Simulation summary

Crystal; Space group; Case; Functional; Remark; Result
ordered Cs0.5Rb0.5BaF3; Cmcm, No. 63; -; r²SCAN; -; magnetic moment 0.00 μB/atom
sodium rhodium fluoride Na3RhF6; P21/c, No. 14; -; HSE06; -; calculated least direct gap 4.68 eV
rhodium cadmium boride Rh3CdB; Pm-3m, No. 221; -; PBE; -; formation energy -0.20 eV/atom
BaYCuPo3; Cmcm, No. 63; -; HSE06; -; calculated band gap 0.96 eV
Cs2PdCd6 intermetallic; P-3m1, No. 164; -; r²SCAN; -; volume 36.1 Å³/atom
scandium osmium phosphide ScOsP; P-62m, No. 189; -; r²SCAN; -; formation energy -1.09 eV/atom
YZr3N5; Cm; compare: mixture; PBE against the same mixture; -; energy in PBE above the mixture of its competing phases 38 meV per atom
rhodium germanide Rh2Ge; Pnma, No. 62; -; r²SCAN; -; calculated band gap 0.00 eV
CaFe2O4-type BaEr2O4; -; -; r²SCAN; -; volume 15.1 Å³/atom
MgB2H2F6; P-3, No. 147; gap: HSE06, wavelength: 589, thickness: 500; an independent-particle absorption spectrum (r2SCAN, shifted to HSE06's gap); -; Abbe number 109.4
Li2SiO3; Cmc21; -; r²SCAN; -; magnetic moment 0.00 μB/atom
lithium palladium chloride Li2PdCl6; C2/m, No. 12; -; vdW-DF-cx; -; formation energy -1.15 eV/atom
ThNH(100) surface; P42/mmc, No. 131; -; r2SCAN+rVV10; -; surface energy 1.27 J/m2
Ti2N2Se; P-3m1, No. 164; -; r²SCAN; -; volume 12.8 Å³/atom
copper(II) sulfide; F-43m, No. 216; -; r²SCAN; -; magnetic moment 0.00 μB/atom
lead cadmium fluoride PbCdF6; R-3, No. 148; -; r²SCAN; -; calculated band gap 3.07 eV
CaAcNi4 intermetallic; P63mc, No. 186; -; r²SCAN; -; magnetic moment 0.00 μB/atom
calcium tantalum molybdenum nitride CaTa3Mo2N4; P21/m, No. 11; (001) slab; PBE; -; work function 2.09 eV
copper cadmium iodide Cu2CdI4; C2/m, No. 12; (201) slab; optB86b-vdW; -; surface energy 0.24 J/m2
V3GeC; Cmcm, No. 63; -; r²SCAN; -; formation energy -0.54 eV/atom
Tl(BF4)F2; P21, No. 4; gap: HSE06, wavelength: 589, thickness: 500; r2SCAN with spin-orbit coupling, by independent particles and with the shift to HSE06's gap; -; "spread of the onset of absorption between polarisations with spin-orbit coupling 0.30 eV; absorption coefficient at 589 nm with spin-orbit coupling 0.00 per μm; limiting solar efficiency of a film 500 nm thick with spin-orbit coupling 0.0 %; electronic permittivity by independent particles with spin-orbit coupling 2.43; Abbe number with spin-orbit coupling 33.8"
magnesium beryllium chloride Mg2BeCl6; P-31m, No. 162; -; r2SCAN+rVV10; -; "density 2.42 g/cm³; cohesive energy 3.65 eV/atom"
⅔ I + ⅓ OH on Si(111) at +1% strain; -; -; PBEsol; counted from the hydrogen-terminated face; added surface stress -0.544 N/m
Al2Si2O5(OH)4; P1, No. 1; -; DD-r2SCANH; -; calculated band gap 9.73 eV